Computed values

## YCdAsO in P4/nmm
HSE06 results
calculated smallest valence-to-conduction band separation at the same k-point: 1.50 eV
D$_{calc}$: 6.40 g/cc
energy relative to competing phases: 84 meV atom⁻¹

## Sc3MoN5 in C2/m
r2SCAN results
calculated smallest valence-to-conduction band separation at the same k-point: 0.75 eV

## Cd4GeTe2Se4 in Cc
HSE06+D3 results
calculated smallest valence-to-conduction band separation at the same k-point: 1.89 eV
calculated E$_g$ (with SOC): 1.69 eV
D$_{calc}$: 6.02 g/cc
energy relative to competing phases: -12 meV atom⁻¹

## GeBO$_2$ in C2
HSE06 results
calculated smallest valence-to-conduction band separation at the same k-point: 0.72 eV

## strontium dichloride in P4$_2$/mnm
HSE06 results
calculated smallest valence-to-conduction band separation at the same k-point: 6.63 eV
measured: SrCl2 (Fm-3m): band gap 7.5 eV

## YSbSe4 in Pmn21
HSE06+D3 results
calculated smallest valence-to-conduction band separation at the same k-point: 1.55 eV
D$_{calc}$: 5.72 g/cc

## BiMnSiO5 in C2/c
r2SCAN results
calculated smallest valence-to-conduction band separation at the same k-point: 1.94 eV

## PF3 in P63
HSE06 results
calculated smallest valence-to-conduction band separation at the same k-point: 7.20 eV